Q: What does r2SCAN+D3(BJ) give for W4Se7Te (Pm) (+1.6% biaxial strain in the (001) plane, other dimensions held)?
A: The average nearest-neighbor distance ⟨dNN⟩ is 2.557 Å, the smallest first-neighbour distance of tellurium is 2.712 Å and the d_max from Te to its first coordination shell is 2.716 Å.

Task: estimate the DFT (PBE) result for Ti2VCN2 (P-3m1, trigonal) (+1.6% strain along [0001], no Poisson relaxation) (remark: doubtful).
Answer: average nearest-neighbor distance ⟨dNN⟩ 2.119 Å, smallest first-neighbour distance of titanium 2.141 Å and d_max from Ti to its first coordination shell 2.145 Å

Q: What does DFT (PBEsol) give for Co3NiSi8 (Cmmm, orthorhombic) (-4.5% biaxial strain parallel to (001), zero out-of-plane strain)?
A: The average nearest-neighbor distance ⟨dNN⟩ is 2.212 Å, the smallest first-neighbour distance of cobalt is 2.207 Å and the d_max from Co to its first coordination shell is 2.250 Å.

Task: estimate the DFT (PBE) result for IrAl (P3m1, trigonal) (-3% biaxial strain parallel to (0001), zero out-of-plane strain).
Answer: average nearest-neighbor distance ⟨dNN⟩ 2.542 Å, smallest first-neighbour distance of iridium 2.513 Å and d_max from Ir to its first coordination shell 2.829 Å

Task: estimate the DFT (PBEsol) result for NbCo2 (P-3m1, trigonal) (with the lattice vectors of VCo2).
Answer: average nearest-neighbor distance ⟨dNN⟩ 2.379 Å and avg. NN distance at the Nb site (12 neighbors) 2.546 Å

Task: estimate the DFT (PBEsol) result for RuRh2Ni (P3m1, trigonal) (with the lattice vectors of RuCo2Ni).
Answer: average nearest-neighbor distance ⟨dNN⟩ 2.440 Å and avg. NN distance at the Rh site (12 neighbors) 2.536 Å

Q: What does DFT (PBEsol) give for PtIrSi2 (Pmn2_1, orthorhombic) (+2% biaxial strain parallel to (001), zero out-of-plane strain)?
A: The average nearest-neighbor distance ⟨dNN⟩ is 2.420 Å, the smallest first-neighbour distance of platinum is 2.419 Å and the d_max from Pt to its first coordination shell is 3.014 Å.

Q: What does DFT (PBE) give for an atomically thin sheet of ordered In0.5Ga0.5Se (uniaxially strained in-plane by -0.8%, normal to a shortest lattice vector)?
A: The average nearest-neighbor distance ⟨dNN⟩ is 2.585 Å, the vertical height h between the lowest and highest atoms is 5.136 Å, the smallest first-neighbour distance of indium is 2.638 Å, the d_max from In to its first coordination shell is 2.644 Å and the in-plane strain perpendicular to the loading direction is 0.212 %.